Crystal, Symmetry, Case, Method, Remark, Result
lone magnesium adatom on monolayer MoSe₂, -, unreacted adsorbed state, HSE06+D3(BJ)//r2SCAN+rVV10, the same calculation in r2SCAN+rVV10 missed its lab check, binding energy relative to the free atom (positive = bound) 0.50 eV
parallel-stacked WSi₂N₄ bilayer on the sliding path from AbBcBbA BcCaCcB to AbBcBbA CaAbAaC stacking, -, "-2% in-plane biaxial strain, sites labeled bottom to top, uppercase for anions and lowercase for cations", DFT-LDA, not checked against measurements, a (fixed at the monolayer value for the given strain) 2.827 angstrom; change in the potential step ΔV = V(vacuum above) − V(vacuum below) -214.2 mV; switchable 2D polarisation (half the magnitude of the change in vertical dipole per unit area) 0.948 pC/m; interlayer slip barrier 8.09 meV per unit cell; barrier height per unit area along the sliding path 1.169 meV Å⁻²; maximum interlayer shear stress 361 MPa
"dissociation of adsorbed Si₃H₈ into adsorbed SiH₃SiHSiH₃ and adsorbed H on Ni-terminated δ-Ni₂Si(100), axes ordered b < a < c, at a CH₂CHCH₂ precoverage of 2.9 nm⁻²", -, in-plane cell area 1.05 nm², r2SCAN+rVV10//rev-vdW-DF2, "the same calculation in rev-vdW-DF2 missed its lab check on clean surfaces' barriers; the layer rearranges into a higher form than its reference, and a lower one may exist; an adsorbate has partly split; an adsorbed state may be short-lived", "Ea of the reverse step, with the products adsorbed apart as the reference 0.34 eV"
reaction ScCp2Cl* → Sc(cyclo[CCHCHCHCH])CpCl* + H* on Al/Sc-terminated Al3Sc(111) precovered with 2.5 (Cp) per nm², -, in-plane cell area 2.03 nm², harmonic transition-state theory on rev-vdW-DF2, "this method missed its lab check on clean surfaces' barriers; an adsorbed state may be short-lived; the surface itself rearranges; may be too fast, as any rise to the separated fragments isn't counted", log10 of the forward rate coefficient in s⁻¹ at 200 °C 0.7; log10 of the forward rate coefficient in s⁻¹ at 300 °C 2.6; log10 of the forward rate coefficient in s⁻¹ at 400 °C 4.0
"Si(110), with one H on each top Si atom, then modified (added HF: 2.4 per nm²)", -, "recoil ejection of H from the surface, kick along the outward normal to the H atom, which has 1 H-Si bond to the surface and lies 0.70 Å below the highest atom, 1.25 nm² cell at 0 K", r2SCAN molecular dynamics, not checked against measurements, estimated outward kinetic energy Ek retained by the hydrogen atom after ejection by a recoil of 3.897 eV 0.11 eV; estimated outward kinetic energy Ek retained by the hydrogen atom after ejection by a recoil of 5.397 eV 1.67 eV
amorphous ternary oxide containing indium and zinc in a mole ratio of 5 to 1, -, "O atom (bonded to 4 In at 2.05 to 2.20 Å), quenched sample no. 5, free of defects", LAK on r2SCAN geometries, such values missed their lab check; a learned potential made the glass, ¹⁷O quadrupolar coupling constant C_Q 2.71 MHz
Ag at the Σ5 (210)[001] symmetric tilt grain boundary in bcc W, -, one solute atom per 0.90 nm², DFT (PBEsol), the same calculation in r2SCAN missed its lab check, "segregation energy at the most stable site, relative to a substitutional site in bulk W (negative = favorable segregation) -1.32 eV"
AlN(0001) with 0.75 F per top-layer Al atom, -, "intact adsorbed NH3, adsorbate coverage of 1.00 per nm²", r2SCAN on r2SCAN+rVV10 geometries, the slab has an unscreened polarization field; a bond of the surface opens, E_vac(with adsorbate) − E_vac(without adsorbate) 0.35 eV
baddeleyite (zirconia), -, "C(O) center, 3-coordinate O site, mean O–Zr bond length 2.09 Å, spin-only moments 2 μB (charge +2) and 1 μB (charge +1), charge +1 in a higher-lying local minimum", DD-r2SCAN, one charge is never the lowest (negative U); the spin is unsure; such values missed their lab check, emission linewidth at 0 K for electron capture by the +2 charge state 0.54 eV
tantalum diboride, P6/mmm, interstitial titanium diffusion, HSE06 on r2SCAN geometries, not checked against measurements; a hybrid on so coarse a k-mesh is unreliable in a metal, "in-plane migration barrier, (001) plane 2.02 eV"
otherwise H-passivated Ge(110) surface, -, "reaction Si2Cl6(g) → Si2Cl5* + Cl* (dissociative adsorption) at two bonded surface atoms (bare Ge and bare Ge), A = 1.36 nm² per surface cell", HSE06-D3(BJ)//r2SCAN+rVV10 with a ωB97M-V cluster correction, r2SCAN+rVV10 missed its lab check on barriers, activation energy from the adsorbed state 0.58 eV; ΔETS with reactants at infinite separation as reference -0.03 eV; activation energy of the reverse reaction 1.63 eV; overall energy barrier (largest rise from any state to a later one) 0.58 eV
initially clean TiN(100) surface with H added to a coverage of 2.8 × 10¹⁴ cm⁻², -, "recoil ejection of TiH from the surface, COM kick to TiH along the outward normal, 5 Ti-N bonds to slab, group's Ti at depth 1.74 Å from topmost atom, A_cell = 0.71 nm², T = 0 K", r2SCAN molecular dynamics, not checked against measurements, estimated kinetic energy of outward center-of-mass motion of escaped TiH for a recoil of 8.873 eV 0.06 eV; estimated kinetic energy of outward center-of-mass motion of escaped TiH for a recoil of 9.361 eV 0.65 eV; estimated kinetic energy of outward center-of-mass motion of escaped TiH for a recoil of 12.21 eV 3.33 eV